According to rev-vdW-DF2//r2SCAN+rVV10, the reaction Hf(DME)* + 4 Cl* → Hf vacancy + HfCl4(DME)(g) (DME = 1,2-dimethoxyethane) at a top Hf atom (originally bonded to 4 O and 3 Cl) on chlorinated monoclinic HfO2(-111), with 9.2 Cl per nm² (1.31 nm² cell) (remark: not checked against measurements; includes the strain of a crowded layer; may include a rearrangement of the surface) has an energy change on desorption of the etch product of 1.34 eV. At the RPBE//r2SCAN+rVV10 level, the reaction Al(acnac)3* + 3 H* (on O) → Al vacancy holding 3 H + Al(acnac)3(g) (acnac = 4-iminopent-2-en-2-olate) at a top Al atom (originally bonded to 3 O) on amorphous Al2O3 with an unpassivated surface (1.11 nm^2 surface supercell) (remark: not checked against measurements; a state may be metastable; crowded by its periodic images; one patch of a glass that a learned potential made) shows an energy change on desorption of the etch product of -0.61 eV. At the ωB97M-V//r2SCAN+rVV10 level, the reaction Al(HCOO)3* → Al(HCOO)3(g) at the added Al atom (originally bonded to 5 F) on α-AlF3(01-12) with one added AlF3 unit (1.92 nm² cell) (remark: not checked against measurements; a state may be metastable) shows an energy change on desorption of the etch product of 4.01 eV.